DFT results

When the gas-phase reaction WF6 + Si(OH)(CH3)(OSiH3)2 → W(OSi(CH3)(OSiH3)2)F5 + HF (second reactant: a molecular model of a silanol beside a methyl; surface modeled: a low-k organosilicate) is calculated with ωB97X-D3(BJ), the first reactant's reacting W–F bond length is 1.84 Å, the Mayer bond order of the first reactant's reacting tungsten–fluorine bond is 1.09, the Hirshfeld stockholder charge of the first reactant's tungsten atom is 0.99 e, the H–O bond length (reacting bond, second reactant) is 0.96 Å and the Mayer bond order of the reacting H-O bond in the second reactant is 0.93.
When the gas-phase reaction WF6 + SiH3OH → W(OSiH3)F5 + HF (second reactant: a molecular model of a lone silanol, in its smallest model; surface modeled: silica) is calculated with ωB97X-D3(BJ), the first reactant's reacting W–F bond length is 1.84 Å, the Mayer bond order of the first reactant's reacting tungsten–fluorine bond is 1.09, the Hirshfeld stockholder charge of the first reactant's tungsten atom is 0.99 e, the H–O bond length (reacting bond, second reactant) is 0.96 Å and the Mayer bond order of the reacting H-O bond in the second reactant is 0.94.
When gaseous WF5(OtBu) (name: (tert-butoxo)pentafluorotungsten) is calculated with ωB97X-D3(BJ), the W–F distance (center to ligand) is 1.852 Å, the W–O distance is 1.793 Å, the θ$_{min}$(F–W–F) is 87 °, the widest angle at tungsten between two W–F bonds is 175 °, the smallest ∠(F–W–O) is 91 ° and the largest F–W–O bond angle is 177 °.
When the transition state of the gas-phase abstraction WF6 + H → WF5 + HF (doublet path) is calculated with ωB97X-D3(BJ), the W···F separation in the bond undergoing cleavage is 1.91 Å, the Mayer bond order (MBO) of the W–F bond being broken is 0.82, the r_H–F (forming bond) is 1.42 Å and the Mayer bond order (MBO) of the H–F bond being formed is 0.18.
We ran ωB97X-D3(BJ) on WF$_6$ + N$_2$H$_4$ → W(NH$_2$NH)F$_5$ + HF (gas-phase protonolysis) and found that its first reactant's reacting W–F bond length is 1.84 Å, its Mayer bond order of the first reactant's reacting tungsten–fluorine bond is 1.09, its Hirshfeld stockholder charge of the first reactant's tungsten atom is 0.99 e, its H–N bond length (reacting bond, second reactant) is 1.02 Å and its Mayer bond order of the reacting H-N bond in the second reactant is 0.99.
We ran ωB97X-D3(BJ) on the gas-phase reaction WF6 + Si(NH2)(OSiH3)3 → W(NHSi(OSiH3)3)F5 + HF (second reactant: a molecular model of an amino group on oxide; surface modeled: silicon oxynitride) and found that its first reactant's reacting W–F bond length is 1.84 Å, its Mayer bond order of the first reactant's reacting tungsten–fluorine bond is 1.09, its Hirshfeld stockholder charge of the first reactant's tungsten atom is 0.99 e, its H–N bond length (reacting bond, second reactant) is 1.01 Å and its Mayer bond order of the reacting H-N bond in the second reactant is 0.93.
We ran ωB97X-D3(BJ) on the transition state for conversion of WOF$_4$ and N$_2$H$_4$ into WO(NH$_2$NH)F$_3$ and HF by homogeneous vapor-phase protonolysis (singlet pathway) and found that its W···F separation in the bond undergoing cleavage is 2.30 Å, its Mayer bond order (MBO) of the W–F bond being broken is 0.30, its H···N separation in the bond undergoing cleavage is 1.33 Å, its Mayer bond order (MBO) of the H–N bond being broken is 0.37, its r_W–N (forming bond) is 2.11 Å and its Mayer bond order (MBO) of the W–N bond being formed is 1.25.
We ran ωB97X-D3(BJ) on the transition state (WF$_6$ + SiH(OSiH$_3$)$_3$ → W(Si(OSiH$_3$)$_3$)F$_5$ + HF, gas phase) (singlet path; second reactant: a molecular model of a hydride; surface modeled: silica) and found that its W···F separation in the bond undergoing cleavage is 2.12 Å, its Mayer bond order (MBO) of the W–F bond being broken is 0.55, its H···Si separation in the bond undergoing cleavage is 1.83 Å, its Mayer bond order (MBO) of the H–Si bond being broken is 0.24, its r_W–Si (forming bond) is 2.80 Å and its Mayer bond order (MBO) of the W–Si bond being formed is 0.60.
When an intermediate in the gas-phase ligand-exchange reaction WF$_6$ + AlH$_3$ → WHF$_5$ + AlH$_2$F (spin multiplicity 1, containing both the breaking and the forming bonds) is calculated with ωB97X-D3(BJ), the scissile W–F bond distance is 2.15 Å, the Mayer bond index of the W-F bond that the reaction cleaves is 0.40, the scissile Al–H bond distance is 1.77 Å, the Mayer bond index of the Al-H bond that the reaction cleaves is 0.31, the W–H distance (bond formed in the reaction) is 1.81 Å and the Mayer bond order (MBO) of the W–H bond created during the reaction is 0.61.
We ran ωB97X-V on the post-reaction complex for the gas-phase ligand metathesis WOF4 + AlCl3 → WOClF3 + AlCl2F (2S+1 = 1) and found that its scissile W–F bond distance is 2.24 Å, its Mayer bond index of the W-F bond that the reaction cleaves is 0.27, its scissile Al–Cl bond distance is 4.79 Å, its Mayer bond index of the Al-Cl bond that the reaction cleaves is 0.00, its W–Cl distance (bond formed in the reaction) is 2.23 Å and its Mayer bond order (MBO) of the W–Cl bond created during the reaction is 1.23.
When gaseous WFCl3⁻ (quartet, anion of: trichlorofluorotungsten) is calculated with ωB97X-D3(BJ), the W–F distance is 1.923 Å, the W–Cl distance (center to ligand) is 2.368 Å, the θ$_{min}$(Cl–W–Cl) is 91 °, the widest angle at tungsten between two W–Cl bonds is 178 °, the smallest ∠(Cl–W–F) is 89 ° and the largest Cl–W–F bond angle is 180 °.
We ran ωB97X-D3(BJ) on the transition state of the gas-phase abstraction WF6 + CH3 → WF5 + CH3F (doublet path) and found that its W···F separation in the bond undergoing cleavage is 1.91 Å, its Mayer bond order (MBO) of the W–F bond being broken is 0.78, its r_C–F (forming bond) is 1.99 Å and its Mayer bond order (MBO) of the C–F bond being formed is 0.22.
When the product complex of the gas-phase protolysis WOF4 + HCl → WOClF3 + HF (singlet) is calculated with ωB97X-D3(BJ), the scissile W–F bond distance is 2.50 Å, the Mayer bond index of the W-F bond that the reaction cleaves is 0.17, the scissile H–Cl bond distance is 2.60 Å, the Mayer bond index of the H-Cl bond that the reaction cleaves is 0.03, the W–Cl distance (bond formed in the reaction) is 2.31 Å and the Mayer bond order (MBO) of the W–Cl bond created during the reaction is 1.02.
When the gas-phase reaction WF6 + cyclo[OSiH2OSiH2OSiH2] → W(OSiH2OSiH2OSiH2F)F5 (second reactant: a molecular model of a siloxane ring of three Si; surface modeled: silica) is calculated with ωB97X-D3(BJ), the d(W–F) of the broken bond in the product is 3.67 Å, the W-F Mayer BO (cleaved bond, product) is 0.00, the length of the newly formed W–O bond in the product is 1.82 Å, the Mayer bond order of the product's new tungsten–oxygen bond is 1.27, the length of the newly formed Si–F bond in the product is 1.61 Å and the Mayer bond order of the product's new silicon–fluorine bond is 1.05.
We ran ωB97X-D3(BJ) on the saddle point of the gas-phase WF$_6$ + Si(CH$_3$)(OSiH$_3$)$_3$ → W(CH$_3$)F$_5$ + SiF(OSiH$_3$)$_3$ reaction (singlet path; second reactant: a molecular model of a methyl; surface modeled: a low-k organosilicate) and found that its W···F separation in the bond undergoing cleavage is 2.04 Å, its Mayer bond order (MBO) of the W–F bond being broken is 0.55, its Si···C separation in the bond undergoing cleavage is 2.09 Å, its Mayer bond order (MBO) of the Si–C bond being broken is 0.56, its r_W–C (forming bond) is 2.37 Å and its Mayer bond order (MBO) of the W–C bond being formed is 0.61.
When the transition state of the gas-phase reaction WF6 + SiH3NHSiH3 → W(N(SiH3)2)F5 + HF (singlet path; second reactant: a molecular model of an imide bridge; surface modeled: silicon nitride) is calculated with ωB97X-D3(BJ), the W···F separation in the bond undergoing cleavage is 2.32 Å, the Mayer bond order (MBO) of the W–F bond being broken is 0.35, the H···N separation in the bond undergoing cleavage is 1.46 Å, the Mayer bond order (MBO) of the H–N bond being broken is 0.24, the r_W–N (forming bond) is 2.06 Å and the Mayer bond order (MBO) of the W–N bond being formed is 0.88.
When gaseous WF2⁻ (quartet, anion of: tungsten difluoride) is calculated with ωB97X-D3(BJ) (remark: a ground state's spin is unsure), the W–F distance (center to ligand) is 1.946 Å and the angle subtended at W by two F atoms is 180 °.
We ran ωB97X-D3(BJ) on an intermediate in the gas-phase ligand-exchange reaction WF$_6$ + AlH(CH$_3$)$_2$ → WHF$_5$ + Al(CH$_3$)$_2$F (spin multiplicity 1, containing both the breaking and the forming bonds) and found that its scissile W–F bond distance is 2.14 Å, its Mayer bond index of the W-F bond that the reaction cleaves is 0.42, its scissile Al–H bond distance is 1.80 Å, its Mayer bond index of the Al-H bond that the reaction cleaves is 0.26, its W–H distance (bond formed in the reaction) is 1.79 Å and its Mayer bond order (MBO) of the W–H bond created during the reaction is 0.66.